Relaxed structures from a DFT study of interstitial H near the interface of SiO2 on Ge(001)

They can include metastable forms and reference structures, such as a clean host or a free molecule. Learned potentials proposed many of the starting structures, and made any amorphous part.

A periodic cell (Ge96H5O71Si30, charge -1), relaxed in r2SCAN:
202
Lattice="11.3532 0 0 0 11.3532 0 -0.0758 -0.4005 28.642" pbc="T T T"
O 11.336 5.7 0.366
O 5.642 11.209 0.369
Ge 9.825 10.106 0.649
Ge 6.922 6.867 0.79
Ge 10.273 4.381 0.888
Ge 3.645 3.692 1.04
Ge 6.691 1.11 1.058
Ge 2.003 1.843 1.089
Ge 1.14 6.794 1.148
Ge 4.506 10.044 1.065
Ge 8.418 5.465 2.144
Ge 11.189 8.597 2.158
Ge 0.059 2.737 2.288
Ge 5.645 8.326 2.327
Ge 8.439 11.271 2.28
Ge 5.452 2.726 2.365
Ge 2.735 5.481 2.426
Ge 2.84 11.29 2.374
Ge 9.803 7.038 3.547
Ge 9.898 1.332 3.655
Ge 7.022 4.109 3.654
Ge 1.367 9.805 3.681
Ge 7.087 9.775 3.726
Ge 4.158 6.98 3.753
Ge 4.214 1.267 3.885
Ge 1.332 4.122 3.858
Ge 11.166 5.588 5.04
Ge 8.432 2.694 5.089
Ge 5.642 5.557 5.094
Ge 8.484 8.368 5.138
Ge 11.315 11.255 5.078
Ge 2.775 2.705 5.248
Ge 2.58 8.239 5.206
Ge 5.637 11.154 5.193
Ge 9.813 4.146 6.498
Ge 7.036 6.966 6.546
Ge 4.118 9.724 6.492
Ge 9.897 9.843 6.522
Ge 1.336 1.276 6.59
Ge 7.056 1.263 6.553
Ge 4.268 4.133 6.566
Ge 1.025 6.671 6.869
Ge 11.278 2.757 7.929
H 0.117 5.717 7.853
Ge 5.601 8.393 7.928
Ge 5.655 2.697 7.976
Ge 2.867 5.521 7.999
Ge 8.451 5.563 7.97
Ge 11.253 8.483 8.032
Ge 2.79 11.204 7.953
Ge 8.479 11.228 7.96
Ge 4.201 1.276 9.379
Ge 9.895 1.323 9.35
Ge 1.383 4.123 9.383
Ge 7.055 4.14 9.399
Ge 4.242 6.977 9.392
Ge 9.853 6.993 9.415
Ge 7.024 9.799 9.355
Ge 1.368 9.853 9.423
Ge 5.618 -0.148 10.787
Ge 11.291 -0.057 10.808
Ge 2.775 2.674 10.811
Ge 8.48 2.702 10.787
Ge 5.63 5.548 10.819
Ge 11.313 5.555 10.791
Ge 2.805 8.398 10.782
Ge 8.406 8.401 10.818
Ge 7.059 1.264 12.185
Ge 4.217 4.095 12.206
Ge 9.913 4.095 12.208
Ge 1.391 6.995 12.185
Ge 4.199 9.803 12.241
Ge 9.823 9.89 12.18
Ge 1.364 1.293 12.283
Ge 7.004 6.985 12.26
Ge 11.306 8.505 13.495
Ge 5.663 2.657 13.601
Ge 2.811 5.542 13.585
Ge 8.464 5.517 13.564
Ge 2.759 -0.165 13.684
Ge 8.417 -0.104 13.702
Ge 11.301 2.702 13.717
Ge 5.571 8.387 13.71
Ge 9.936 7 14.807
Ge 4.197 1.281 15.038
Ge 7.094 4.072 15
Ge 1.348 4.229 15.065
Ge 4.139 6.959 15.114
Ge 1.352 9.759 15.117
Ge 6.984 9.8 15.142
Ge 9.856 1.284 15.168
Ge 0.383 6.191 16.206
Ge 3.058 3.02 16.294
Ge 5.498 5.311 16.33
Ge 8.708 8.472 16.264
Ge 8.802 3.074 16.441
Ge 2.237 7.857 16.368
Ge 5.546 -0.103 16.529
Ge 11.025 10.919 16.509
H 9.88 4.143 16.613
O 4.235 4.205 16.908
O 9.962 9.553 16.854
O 6.65 0.992 17.38
O 2.451 2.339 17.831
O 6.48 5.69 17.78
O 10.855 6.064 17.763
O 8.277 7.673 17.774
H 2.523 8.189 17.831
O 4.603 10.449 17.834
O 8.38 2.727 18.143
O 5.703 8.095 18.131
O -0.047 -0.004 18.222
Si 6.945 7.091 18.452
Si 7.049 1.948 18.622
O 1.267 4.516 18.729
Si 5.175 9.395 18.929
O 5.873 2.982 18.982
Si 2.216 3.276 19.119
Si 0.145 5.589 19.162
O 8.954 10.609 19.336
Si 10.559 10.741 19.529
O 3.561 3.932 19.697
O 6.416 10.003 19.742
O 0.822 6.868 19.894
O 11.06 9.248 19.892
O 7.276 1.114 19.984
O 4.058 8.903 19.973
Si 5.081 3.745 20.139
O 10.393 4.898 20.102
O 7.275 7.023 20.059
Si 7.639 10.916 20.214
O 1.583 2.416 20.335
O 5.606 5.222 20.449
O 10.859 0.364 20.786
Si 0.501 8.186 20.776
Si 6.886 5.878 21.148
O 9.556 2.622 21.213
Si 9.575 4.238 21.319
O 8.068 4.788 21.272
O 1.863 8.886 21.31
Si 3.404 8.404 21.355
O 3.377 6.778 21.468
O 5.153 2.983 21.569
O 1.675 4.555 21.835
O 7.882 10.645 21.782
Si 10.45 1.45 21.901
Si 1.618 2.908 21.881
O 11.065 7.678 22.105
Si 2.676 5.696 22.462
O 0.372 2.175 22.578
O 6.479 6.381 22.644
O 4.193 9.079 22.598
O 2.901 2.429 22.724
O 10.309 4.61 22.718
Si 4.268 3.274 22.896
O 9.674 0.683 23.099
O 3.879 4.835 23.139
Si 8.187 0.07 23.166
O 7.177 1.312 23.382
O 4.867 0.146 23.547
O 1.78 6.582 23.479
Si 0.374 7.403 23.567
Si 4.348 10.014 23.913
O 5.095 2.723 24.147
O 8.332 5.367 24.131
Si 5.802 1.276 24.225
Si 9.915 5.15 24.186
Si 7.053 6.324 24.171
O 0.629 8.841 24.24
O 7.961 10.375 24.37
O 10.698 6.537 24.452
O 7.519 7.814 24.547
O 2.899 10.2 24.584
O 5.481 9.398 24.905
Si 7.082 9.25 25.132
Si 1.635 9.508 25.303
O 10.219 4.126 25.401
O 6.122 5.719 25.371
O 6.098 1 25.797
O 8.301 2.431 26.061
O 2.23 8.335 26.243
O 0.796 10.582 26.184
Si 9.201 3.68 26.587
H 9.649 7.962 26.619
O 7.494 9.295 26.703
Si 6.88 2.048 26.761
O 6.011 3.433 26.83
Si 6.529 4.975 26.781
O 8.161 4.908 26.915
Si 8.647 8.515 27.559
Si 2.443 8.357 27.843
Si 0.798 10.861 27.789
O 9.947 3.24 27.938
O 1.663 0.845 28.055
O 5.921 5.75 28.071
O 7.207 1.461 28.21
H 3.932 3.632 28.245
O 3.944 8.806 28.212
O 2.056 6.913 28.41
O 10.723 -0.329 28.521
O 8.049 7.38 28.517
O 1.451 9.51 28.459

A periodic cell (Ge96H5O71Si30, charge -1), relaxed in r2SCAN:
202
Lattice="11.3532 0 0 0 11.3532 0 -0.0758 -0.4005 28.642" pbc="T T T"
O 0.015 5.669 0.333
O 5.644 11.225 0.349
Ge 9.817 10.113 0.653
Ge 6.95 6.867 0.797
Ge 10.284 4.372 0.871
Ge 6.695 1.118 1.046
Ge 3.643 3.693 1.047
Ge 4.514 10.052 1.036
Ge 2.001 1.846 1.103
Ge 1.141 6.781 1.134
Ge 8.45 5.467 2.147
Ge 11.172 8.562 2.144
Ge 0.053 2.74 2.298
Ge 5.661 8.345 2.304
Ge 8.434 11.282 2.282
Ge 5.462 2.732 2.359
Ge 2.711 5.47 2.433
Ge 2.863 11.294 2.366
Ge 7.042 4.113 3.64
Ge 9.825 7.019 3.592
Ge 1.336 9.826 3.623
Ge 9.901 1.325 3.663
Ge 4.204 6.943 3.706
Ge 7.095 9.779 3.726
Ge 4.224 1.276 3.881
Ge 1.326 4.114 3.884
Ge 8.455 2.72 5.092
Ge 5.663 5.54 5.093
Ge 11.23 5.618 5.124
Ge 2.754 8.402 5.072
Ge 8.48 8.365 5.142
Ge 11.305 11.226 5.078
Ge 5.67 11.187 5.187
Ge 2.776 2.696 5.251
Ge 9.808 4.19 6.533
Ge 1.329 7.026 6.541
Ge 7.034 6.967 6.546
Ge 4.171 9.791 6.546
Ge 9.899 9.811 6.535
Ge 1.312 1.262 6.563
Ge 7.075 1.296 6.569
Ge 4.244 4.163 6.551
Ge 11.214 2.711 7.894
Ge 2.817 5.629 7.908
Ge 5.608 8.38 7.947
Ge 5.629 2.718 7.979
Ge 8.44 5.588 8
Ge 11.276 8.408 8.002
Ge 2.757 11.224 7.972
Ge 8.479 11.217 7.966
H 2.677 2.818 8.176
Ge 1.687 3.811 9.083
Ge 4.197 1.28 9.386
Ge 9.867 1.319 9.37
Ge 7.053 4.13 9.405
Ge 4.202 6.992 9.392
Ge 1.363 9.818 9.415
Ge 7.04 9.784 9.366
Ge 9.907 6.939 9.454
Ge 0.094 5.417 10.648
Ge 11.296 -0.065 10.796
Ge 8.479 2.713 10.817
Ge 5.609 5.544 10.802
Ge 2.788 8.394 10.815
Ge 8.444 8.395 10.8
Ge 5.628 11.192 10.776
Ge 2.828 2.644 10.9
Ge 1.337 6.954 12.148
Ge 7.05 1.259 12.186
Ge 9.948 4.142 12.172
Ge 7.009 6.983 12.231
Ge 4.203 9.807 12.243
Ge 9.83 9.893 12.181
Ge 1.348 1.287 12.306
Ge 4.229 4.114 12.251
Ge 8.465 5.513 13.546
Ge 11.314 8.5 13.485
Ge 5.675 2.659 13.619
Ge 2.792 5.564 13.584
Ge 2.757 -0.169 13.693
Ge 8.414 -0.103 13.7
Ge 11.274 2.714 13.711
Ge 5.576 8.384 13.7
Ge 9.929 7.005 14.795
Ge 4.193 1.284 15.041
Ge 7.103 4.081 15.005
Ge 1.345 4.226 15.058
Ge 4.138 6.961 15.111
Ge 1.345 9.755 15.116
Ge 6.985 9.796 15.139
Ge 9.852 1.283 15.169
Ge 0.378 6.189 16.194
Ge 3.052 3.023 16.295
Ge 5.494 5.31 16.332
Ge 8.711 8.472 16.264
Ge 8.805 3.074 16.444
Ge 2.233 7.856 16.364
Ge 5.543 -0.104 16.526
Ge 11.024 10.923 16.51
H 9.891 4.133 16.62
O 4.231 4.204 16.913
O 9.96 9.557 16.86
O 6.643 0.99 17.385
O 2.444 2.341 17.833
O 6.471 5.692 17.786
O 10.854 6.068 17.756
O 8.272 7.673 17.775
H 2.513 8.185 17.829
O 4.598 10.45 17.833
O 8.375 2.728 18.146
O 5.699 8.098 18.136
O 11.295 0.003 18.227
Si 6.94 7.093 18.453
Si 7.044 1.948 18.624
O 1.264 4.52 18.733
Si 5.166 9.397 18.93
O 5.87 2.984 18.989
Si 2.209 3.277 19.12
Si 0.139 5.593 19.156
O 8.943 10.604 19.341
Si 10.549 10.743 19.529
O 3.555 3.928 19.706
O 6.402 10.008 19.75
O 0.813 6.87 19.895
O 11.054 9.251 19.892
O 7.273 1.117 19.988
O 4.048 8.907 19.974
Si 5.076 3.746 20.144
O 10.384 4.904 20.095
O 7.268 7.025 20.062
Si 7.63 10.917 20.217
O 1.571 2.42 20.336
O 5.597 5.223 20.457
O 10.847 0.363 20.79
Si 0.492 8.188 20.774
Si 6.879 5.881 21.15
O 9.551 2.627 21.212
Si 9.57 4.243 21.313
O 8.061 4.792 21.276
O 1.854 8.885 21.315
Si 3.395 8.406 21.354
O 3.371 6.779 21.47
O 5.148 2.986 21.577
O 1.666 4.558 21.84
O 7.872 10.645 21.787
Si 10.441 1.454 21.901
Si 1.609 2.911 21.882
O 11.055 7.681 22.105
Si 2.668 5.699 22.464
O 0.364 2.177 22.58
O 6.476 6.383 22.65
O 4.182 9.08 22.6
O 2.892 2.433 22.725
O 10.305 4.618 22.713
Si 4.258 3.277 22.899
O 9.662 0.693 23.101
O 3.869 4.839 23.145
Si 8.177 0.073 23.168
O 7.162 1.312 23.386
O 1.772 6.589 23.48
O 4.852 0.146 23.559
Si 0.364 7.408 23.564
Si 4.342 10.01 23.917
O 8.328 5.362 24.138
Si 5.788 1.278 24.229
O 5.081 2.724 24.154
Si 9.912 5.152 24.181
Si 7.053 6.324 24.174
O 0.615 8.847 24.241
O 7.957 10.379 24.376
O 10.69 6.541 24.453
O 7.524 7.814 24.551
O 2.897 10.188 24.601
O 5.479 9.392 24.903
Si 7.081 9.25 25.131
Si 1.622 9.504 25.307
O 10.222 4.126 25.395
O 6.126 5.726 25.384
O 6.089 1.005 25.802
O 8.297 2.435 26.048
O 2.2 8.319 26.247
O 0.793 10.58 26.195
Si 9.204 3.677 26.578
H 9.658 7.983 26.615
O 7.487 9.293 26.705
Si 6.88 2.052 26.757
O 6.013 3.438 26.839
Si 6.537 4.978 26.789
O 8.169 4.905 26.92
Si 8.65 8.523 27.555
Si 2.445 8.357 27.84
Si 0.801 10.858 27.799
O 9.949 3.224 27.927
O 1.666 0.842 28.069
O 5.939 5.749 28.088
O 7.224 1.465 28.204
O 3.947 8.825 28.18
H 3.913 3.644 28.251
O 2.091 6.912 28.429
O 10.73 -0.327 28.541
O 8.071 7.378 28.514
O 1.453 9.505 28.468

A periodic cell (Ge96H5O71Si30, charge +1), relaxed in HSE06:
202
Lattice="11.3532 0 0 0 11.3532 0 -0.0758 -0.4005 28.642" pbc="T T T"
O 11.304 5.718 0.384
O 5.636 11.212 0.378
Ge 9.831 10.127 0.599
Ge 6.905 6.87 0.781
Ge 10.257 4.386 0.876
Ge 6.688 1.116 1.032
Ge 3.648 3.702 1.029
Ge 4.501 10.043 1.036
Ge 1.996 1.867 1.069
Ge 1.123 6.807 1.121
Ge 8.397 5.462 2.125
Ge 11.159 8.592 2.124
Ge 8.437 11.273 2.248
Ge 0.049 2.745 2.281
Ge 5.641 8.333 2.312
Ge 2.852 11.315 2.334
Ge 5.451 2.725 2.355
Ge 2.698 5.477 2.402
Ge 9.763 7.042 3.522
Ge 9.887 1.333 3.639
Ge 7.011 4.113 3.65
Ge 1.311 9.88 3.599
Ge 4.179 6.931 3.697
Ge 7.085 9.783 3.699
Ge 4.207 1.277 3.869
Ge 1.323 4.125 3.861
Ge 11.131 5.593 5.023
Ge 2.772 8.464 5.008
Ge 8.447 2.715 5.081
Ge 5.636 5.549 5.112
Ge 8.463 8.371 5.119
Ge 11.284 11.259 5.088
Ge 2.754 2.693 5.237
Ge 5.663 11.185 5.162
Ge 1.091 7.226 6.288
Ge 7.086 1.267 6.547
Ge 9.818 4.164 6.53
Ge 7.039 6.962 6.539
Ge 4.175 9.795 6.54
Ge 9.87 9.824 6.52
Ge 1.326 1.269 6.584
Ge 4.291 4.064 6.555
H 2.048 6.152 7.131
Ge 11.262 2.73 7.93
Ge 5.611 8.373 7.931
Ge 5.674 2.655 7.994
Ge 8.425 5.549 7.981
Ge 11.241 8.448 8.021
Ge 2.765 11.21 7.971
Ge 8.472 11.212 7.969
Ge 3.011 5.314 8.21
Ge 4.202 1.253 9.393
Ge 9.878 1.304 9.364
Ge 7.05 4.116 9.416
Ge 9.854 6.947 9.411
Ge 4.258 7.005 9.443
Ge 1.367 9.821 9.423
Ge 7.021 9.787 9.366
Ge 1.321 4.052 9.452
Ge 11.283 -0.085 10.806
Ge 2.785 2.642 10.845
Ge 8.469 2.679 10.806
Ge 5.635 5.525 10.843
Ge 11.298 5.542 10.832
Ge 2.786 8.391 10.816
Ge 8.426 8.39 10.813
Ge 5.613 11.183 10.809
Ge 7.047 1.244 12.205
Ge 4.212 4.082 12.23
Ge 9.898 4.066 12.229
Ge 1.386 6.977 12.214
Ge 9.822 9.874 12.193
Ge 1.35 1.261 12.296
Ge 7.021 6.974 12.264
Ge 4.194 9.79 12.265
Ge 11.298 8.487 13.513
Ge 5.65 2.633 13.622
Ge 2.803 5.52 13.605
Ge 8.459 5.495 13.579
Ge 2.75 -0.186 13.704
Ge 8.408 -0.126 13.713
Ge 11.293 2.679 13.73
Ge 5.575 8.37 13.716
Ge 9.928 6.979 14.819
Ge 7.083 4.055 15.007
Ge 4.182 1.259 15.058
Ge 1.34 4.204 15.079
Ge 4.14 6.94 15.116
Ge 1.338 9.741 15.133
Ge 9.848 1.262 15.175
Ge 6.975 9.787 15.155
Ge 0.377 6.166 16.219
Ge 3.041 2.994 16.32
Ge 5.49 5.295 16.339
Ge 8.695 8.452 16.271
Ge 8.794 3.057 16.441
Ge 2.234 7.833 16.368
Ge 11.012 10.903 16.522
Ge 5.54 -0.114 16.551
H 9.88 4.125 16.579
O 9.947 9.541 16.82
O 4.226 4.185 16.867
O 6.629 1.005 17.367
O 2.435 2.333 17.849
O 6.459 5.682 17.775
O 10.858 6.027 17.762
O 8.263 7.635 17.756
H 2.534 8.167 17.826
O 4.608 10.427 17.836
O 8.364 2.717 18.124
O 5.706 8.088 18.13
O 11.296 -0.017 18.215
Si 6.934 7.073 18.458
Si 7.039 1.94 18.626
O 1.245 4.487 18.753
Si 5.179 9.379 18.941
O 5.872 2.972 19.002
Si 2.223 3.273 19.145
Si 0.139 5.577 19.178
O 8.964 10.593 19.347
Si 10.566 10.74 19.541
O 3.574 3.966 19.646
O 6.426 9.993 19.732
O 0.814 6.871 19.877
O 11.078 9.254 19.895
O 7.285 1.095 19.968
O 4.067 8.886 19.979
Si 5.069 3.743 20.147
O 10.386 4.908 20.122
O 7.275 7.004 20.054
Si 7.646 10.901 20.216
O 1.652 2.404 20.377
O 5.618 5.204 20.468
O 10.87 0.383 20.773
Si 0.509 8.183 20.773
O 9.562 2.627 21.224
Si 6.894 5.87 21.157
Si 9.579 4.239 21.339
O 8.075 4.789 21.293
O 1.871 8.879 21.302
Si 3.408 8.402 21.365
O 3.381 6.78 21.499
O 5.083 2.974 21.569
O 7.876 10.638 21.783
Si 10.456 1.452 21.902
Si 1.634 2.905 21.921
O 1.698 4.55 21.852
O 11.077 7.676 22.101
Si 2.681 5.697 22.49
O 0.371 2.176 22.583
O 6.492 6.386 22.646
O 4.189 9.097 22.597
O 10.31 4.611 22.738
O 2.884 2.439 22.813
Si 4.255 3.281 22.926
O 9.681 0.669 23.085
Si 8.195 0.059 23.163
O 3.882 4.844 23.173
O 7.187 1.297 23.392
O 1.772 6.58 23.496
O 4.862 0.161 23.559
Si 0.374 7.408 23.565
Si 4.351 10.027 23.91
O 5.128 2.738 24.147
Si 5.81 1.283 24.223
Si 9.917 5.165 24.195
O 8.332 5.366 24.155
Si 7.057 6.324 24.17
O 0.627 8.85 24.235
O 7.976 10.366 24.369
O 10.689 6.557 24.454
O 7.518 7.811 24.555
O 2.907 10.204 24.596
O 5.487 9.409 24.895
Si 7.084 9.251 25.116
Si 1.633 9.518 25.287
O 10.221 4.158 25.427
O 6.124 5.725 25.375
O 6.097 1.019 25.801
O 8.291 2.462 26.068
O 2.21 8.343 26.239
O 0.799 10.591 26.18
Si 9.193 3.705 26.589
H 9.598 7.859 26.639
O 7.492 9.29 26.693
Si 6.871 2.069 26.755
Si 6.524 4.986 26.776
O 6.002 3.451 26.855
O 8.153 4.925 26.947
Si 8.626 8.502 27.545
Si 2.436 8.368 27.825
Si 0.813 10.877 27.772
O 9.929 3.247 27.945
O 1.667 0.866 28.05
O 5.921 5.776 28.067
O 7.199 1.481 28.209
H 3.934 3.666 28.239
O 3.94 8.793 28.208
O 2.046 6.93 28.41
O 10.751 -0.31 28.534
O 1.47 9.535 28.46
O 8.019 7.485 28.627

A periodic cell (Ge96H5O71Si30, net moment 1 μB), relaxed in HSE06:
202
Lattice="11.3532 0 0 0 11.3532 0 -0.0758 -0.4005 28.642" pbc="T T T"
O 11.292 5.727 0.387
O 5.641 11.209 0.382
Ge 9.82 10.129 0.614
Ge 6.87 6.871 0.78
Ge 10.242 4.399 0.891
Ge 6.676 1.123 1.046
Ge 3.639 3.719 1.032
Ge 1.984 1.891 1.062
Ge 1.111 6.816 1.13
Ge 4.491 10.056 1.05
Ge 8.366 5.47 2.119
Ge 11.147 8.6 2.136
Ge 2.834 -0.012 2.325
Ge 0.044 2.764 2.293
Ge 5.622 8.339 2.325
Ge 8.43 11.285 2.26
Ge 5.436 2.732 2.366
Ge 2.69 5.489 2.412
Ge 9.735 7.041 3.512
Ge 9.883 1.346 3.648
Ge 1.308 9.902 3.589
Ge 6.999 4.12 3.659
Ge 4.157 6.947 3.72
Ge 7.075 9.789 3.707
Ge 4.19 1.282 3.878
Ge 1.31 4.146 3.878
Ge 11.114 5.636 5.013
Ge 2.721 8.479 5.003
Ge 8.44 2.722 5.09
Ge 5.618 5.548 5.125
Ge 8.457 8.375 5.122
Ge 11.279 11.264 5.091
Ge 2.753 2.711 5.25
Ge 5.65 11.186 5.169
Ge 1.065 7.24 6.284
Ge 9.827 4.178 6.521
Ge 7.031 6.965 6.541
Ge 4.159 9.782 6.532
Ge 9.859 9.834 6.521
Ge 1.322 1.277 6.587
Ge 7.08 1.267 6.554
Ge 4.292 4.063 6.586
H 2.038 6.213 7.189
Ge 11.271 2.746 7.939
Ge 5.594 8.362 7.94
Ge 5.673 2.655 7.99
Ge 8.426 5.55 7.979
Ge 11.226 8.462 7.987
Ge 2.764 11.209 7.968
Ge 8.464 11.217 7.961
Ge 3.027 5.298 8.215
Ge 4.203 1.253 9.39
Ge 9.885 1.303 9.356
Ge 7.05 4.114 9.414
Ge 9.866 6.953 9.397
Ge 1.362 9.807 9.407
Ge 7.021 9.779 9.359
Ge 1.362 4.04 9.459
Ge 4.275 6.96 9.455
Ge 11.291 -0.091 10.798
Ge 8.476 2.677 10.798
Ge 11.313 5.532 10.812
Ge 2.797 8.375 10.793
Ge 8.43 8.381 10.807
Ge 5.614 11.176 10.802
Ge 2.783 2.622 10.855
Ge 5.659 5.527 10.857
Ge 7.052 1.24 12.195
Ge 4.22 4.074 12.22
Ge 9.911 4.063 12.217
Ge 1.392 6.972 12.199
Ge 9.829 9.868 12.184
Ge 1.362 1.24 12.305
Ge 7.043 6.963 12.275
Ge 4.195 9.775 12.254
Ge 11.31 8.481 13.506
Ge 5.657 2.629 13.615
Ge 2.807 5.514 13.593
Ge 8.482 5.489 13.583
Ge 8.413 -0.132 13.703
Ge 11.3 2.668 13.72
Ge 5.582 8.361 13.706
Ge 2.756 11.144 13.708
Ge 9.948 6.974 14.82
Ge 7.094 4.048 15.002
Ge 4.191 1.25 15.05
Ge 1.345 4.197 15.07
Ge 4.145 6.931 15.105
Ge 1.348 9.724 15.14
Ge 6.978 9.779 15.145
Ge 9.855 1.254 15.166
Ge 0.389 6.157 16.22
Ge 3.049 2.988 16.307
Ge 5.494 5.286 16.328
Ge 8.703 8.448 16.259
Ge 8.803 3.046 16.436
Ge 2.247 7.82 16.372
Ge 5.548 -0.12 16.544
Ge 11.015 10.893 16.515
H 9.89 4.112 16.582
O 9.931 9.55 16.837
O 4.236 4.173 16.871
O 6.64 0.989 17.377
O 8.266 7.623 17.743
O 2.442 2.33 17.844
O 6.451 5.679 17.776
O 10.866 6.023 17.768
H 2.552 8.149 17.831
O 4.615 10.43 17.841
O 8.376 2.709 18.127
O 5.714 8.091 18.133
O 11.295 -0.022 18.215
Si 6.938 7.069 18.447
Si 7.052 1.932 18.625
O 1.263 4.492 18.757
Si 5.184 9.38 18.941
O 5.885 2.964 19.004
Si 2.231 3.268 19.137
Si 0.149 5.574 19.178
O 8.965 10.58 19.357
Si 10.566 10.735 19.538
O 3.582 3.949 19.659
O 6.422 9.992 19.749
O 0.82 6.867 19.886
O 11.084 9.252 19.899
O 7.296 1.093 19.974
O 7.282 7.001 20.046
O 4.068 8.884 19.978
Si 5.082 3.735 20.147
O 10.401 4.899 20.127
Si 7.648 10.897 20.222
O 1.647 2.402 20.368
O 5.626 5.199 20.467
O 10.868 0.378 20.773
Si 0.513 8.181 20.777
Si 6.902 5.871 21.15
O 9.565 2.625 21.23
Si 9.587 4.237 21.341
O 8.085 4.792 21.291
O 1.875 8.876 21.308
Si 3.413 8.4 21.364
O 3.386 6.778 21.498
O 5.104 2.97 21.572
O 7.878 10.637 21.791
Si 10.459 1.448 21.902
Si 1.637 2.901 21.911
O 1.699 4.546 21.851
O 11.081 7.675 22.106
Si 2.684 5.693 22.486
O 0.378 2.17 22.579
O 6.498 6.392 22.637
O 4.195 9.095 22.597
O 10.315 4.607 22.743
O 2.892 2.434 22.795
Si 4.263 3.276 22.92
O 9.685 0.668 23.089
Si 8.197 0.061 23.169
O 3.885 4.838 23.166
O 7.191 1.301 23.395
O 1.778 6.576 23.494
O 4.869 0.16 23.555
Si 0.38 7.407 23.569
Si 4.353 10.027 23.909
O 5.124 2.734 24.148
O 8.337 5.377 24.145
Si 5.813 1.281 24.227
Si 9.919 5.164 24.199
Si 7.059 6.33 24.163
O 0.634 8.848 24.236
O 7.976 10.37 24.375
O 10.698 6.552 24.457
O 7.517 7.817 24.549
O 2.907 10.208 24.587
O 5.487 9.41 24.896
Si 7.083 9.253 25.123
Si 1.635 9.524 25.29
O 10.214 4.155 25.429
O 6.12 5.725 25.356
O 6.096 1.018 25.803
O 8.287 2.461 26.074
O 2.219 8.354 26.241
O 0.799 10.601 26.171
Si 9.185 3.707 26.597
H 9.588 7.87 26.652
O 7.487 9.294 26.696
Si 6.865 2.073 26.761
O 5.994 3.455 26.839
Si 6.513 4.992 26.766
O 8.141 4.93 26.934
Si 8.615 8.507 27.563
Si 2.429 8.378 27.833
Si 0.798 10.888 27.768
O 1.64 0.885 28.041
O 9.919 3.259 27.952
O 5.899 5.786 28.043
O 7.181 1.491 28.216
H 3.939 3.687 28.247
O 3.932 8.799 28.22
O 2.024 6.942 28.407
O 10.727 -0.315 28.51
O 1.463 9.551 28.452
O 7.991 7.475 28.616
